{"compound": "Ni–(cyclic C(CHCH3)CHCHCHCH) fragment on the Ni(111) surface", "method": "rev-vdW-DF2", "remark": "this method missed its lab check", "formation energy (against Ni(s), CH4(g) and H2(g)) [eV]": 6.59}
{"compound": "Fe-doped polar orthorhombic HfO2 (Pca2₁) with Fe on 6.25% of cation sites and charge-compensating vacancies on 1.56% of O sites", "system": "cell relaxed to zero stress, single Hf30Fe2O63 SQS, all units switched together through Pbcm, oxygen penetrating the cation planes", "method": "r2SCAN+rVV10", "remark": "not checked against measurements", "switching barrier [meV per formula unit]": 151.2, "energy of the reversed state relative to the start, with the dopants left in place [meV per formula unit]": 2.8, "spontaneous polarization (half the charge switched along c) [μC/cm²]": 68.6}
{"compound": "rearranged NH2/NH-functionalized a-Si3N4 surface", "system": "one impact of a neutral 35 eV Ar atom, incident along the normal, aimed at a point 0.1 Å from the middle of the widest gap between the top atoms, on a line that passes 1.87 Å from H 2.1 Å below the top and 0.54 Å from N 3.1 Å below the top, slab at 0 K, depths below the host's highest atom, negative above it", "method": "r2SCAN molecular dynamics", "remark": "the total energy wasn't well conserved; one trajectory, not a mean; a learned potential made the glass", "gain in potential energy (at 42.4 fs) [eV]": 15.79, "gain in potential energy (at 96.5 fs) [eV]": 19.41, "gain in potential energy (at 208.5 fs) [eV]": 13.80, "gain in potential energy (at 254.4 fs) [eV]": 11.10, "gain in potential energy (at 313.1 fs) [eV]": 9.46}
{"compound": "bare Ru(0001)", "system": "reaction AlCl3 → AlCl2* + Cl* at a full inhibitor layer of aniline (bound by aniline → C6H6N* + ½ H2; 1.9 per nm²), 1.57 nm² cell, gas at 10 Pa", "method": "transition-state theory on rev-vdW-DF2//r2SCAN+rVV10", "remark": "not checked against measurements; an unconfirmed saddle; with estimated vibrations", "Arrhenius activation energy of the reaction from the adsorbed state (250 °C) [eV]": 0.17, "log10 of the rate constant of the reaction from the adsorbed state in s⁻¹ (250 °C)": 11.4, "log10 of the reverse rate constant in s⁻¹ (250 °C)": 2.6, "log10 of the reaction probability per collision (250 °C)": 0.0}
{"compound": "Si-Br bond breaking on halogen-etched silicon with H2O as the attacking species (Si(SiH3)3-Br cluster, aq.)", "system": "competing direct path, no adduct formed, not the lowest path found, 3 extra explicit waters, pure water", "method": "r2SCAN-D4/SMD//B3LYP-D4", "remark": "this method missed its lab check; rough, as a constrained structure stands in for a saddle", "Gibbs energy barrier at 25 °C (largest rise from the reactants or any minimum reached first) [kJ/mol]": 32.4}
{"compound": "amorphous indium-gallium oxide (3:1 In:Ga)", "system": "Ga atom (bonded to 4 O; 3.66 Å from the defect) at interstitial H (charge -1; as a hydroxyl; nearest metals In at 2.6 Å, In at 2.6 Å, In at 3.2 Å, Ga at 3.2 Å and In at 3.3 Å)", "method": "HSE06 on r2SCAN geometries", "remark": "such values missed their lab check; a learned potential made the glass; it may ionize in a larger cell; metals trap two of the electrons, and in HSE06 such forms are almost never as stable as charge +1", "quadrupole coupling C_Q of ⁷¹Ga [MHz]": -15.1}
{"compound": "N + Sc system (two neutral atoms in free space)", "system": "lowest unrestricted SCF solution located", "method": "scalar-relativistic LDA", "remark": "unlike r2SCAN's", "net number of unpaired spins (0.4 Å apart)": 2, "net number of unpaired spins (0.45 Å apart)": 2}
{"compound": "reaction of NbO(OH)2-NHNbO(OH)2 (a model cluster for the oxidized niobium nitride surface) with H2O2 in water that breaks the Nb–N bond without O–O cleavage", "system": "microsolvated by 3 extra waters, 1 mol/L etchant, metal binds the entering ligand first", "method": "PBE0-D3(BJ)/SMD//B3LYP-D4", "remark": "this method missed its lab check; includes the metal's uptake of water; the metal may hold too few waters; forms with a further bridge, which can be much lower, were left out", "Gibbs energy of the reactant complex relative to the separated reactants (25 °C) [kJ/mol]": -45.5, "Gibbs energy of the first transition state relative to the separated reactants (Nb-O forms, 25 °C) [kJ/mol]": -38.8, "Gibbs energy of the first intermediate relative to the separated reactants (with the bond whole and a new group other than water on the metal, 25 °C) [kJ/mol]": -46.0, "Gibbs energy of the second intermediate relative to the separated reactants (with the bond whole and a new group other than water on the metal, 25 °C) [kJ/mol]": -37.2, "Gibbs energy of the product complex relative to the separated reactants (25 °C) [kJ/mol]": -131.0}